Computed values

Task: estimate the HSEsol result for CdPb2ZnO4 [Imm2].
Answer: calculated minimum direct energy gap 2.573 eV